formula  system  theory  remark  result
(101) surface of α-cristobalite SiO2 with a single-silanol density of 4.9 nm⁻²  Hf atom (in C8H19HfN2; bonded to 2 N and C, and to 2 O of the surface) of the adsorbed product of the step O-Hf(NEt2)3* → O-Hf(NEt2)(NEtCHMe)* + HNEt2 (earlier: Hf(NEt2)4 binds at O-H and loses NEt2 as HNEt2), adsorption density 0.61 nm⁻²  PBEsol ΔSCF on r²SCAN+rVV10 geometries  not checked against measurements; the product may have lower forms; less sure for a transition metal in a compound  core-level Hf 4f7/2 binding-energy shift (relative to Hf bonded to 4 N in gaseous Hf(NEt2)4) 0.72 eV
clean m-HfO2(-111)  surface Hf atom (bonded to 6 O, and to N of the adsorbate; 1.2 Å below the adsorbate-free surface's top heavy atom) beside reacted SiMe3(NHSiMe3) (split into C3H9Si (on O) and C3H10NSi (on Hf)), adsorption density 0.76 nm⁻²  PBEsol ΔSCF on r²SCAN+rVV10 geometries  its lab check passed, but had no case like this; other products may be lower; less sure for a transition metal in a compound  Hf 4f7/2 relative binding energy (substrate line set to zero) -0.31 eV
β-Si3N4(0001) (6.0 NH2/nm², 6.0 NH/nm²)  Hf atom (in C3H9HfO3; bonded to 3 O, and to 4 N of the surface) of the adsorbed product of the step N-H* + Hf(OMe)4 → N-Hf(OMe)3* + MeOH, adsorption density 0.67 nm⁻²  PBEsol ΔSCF on r²SCAN+rVV10 geometries  not checked against measurements; the product may have lower forms; less sure for a transition metal in a compound  core-level Hf 4f7/2 binding-energy shift (relative to Hf bonded to 4 O in gaseous Hf(OMe)4) -2.04 eV